When KNaCu₂Se₂ (space group P3̄m1, trigonal) (-1% biaxial strain in the (0001) plane) is calculated with r2SCANh, the computed band-gap energy is 1.21 eV.
When CdZn₅S₄Se₂ (space group P3m1, trigonal) is calculated with GLLB-SC, the computed band-gap energy is 2.53 eV.
We ran DFT (PBEsol) on Ga₆Si₅ (space group R3̄c, rhombohedral) and found that its computed band-gap energy is 0.28 eV.
We ran HSE12s on BaAuZnIn (space group R3m, rhombohedral) and found that its computed band-gap energy is 0.00 eV.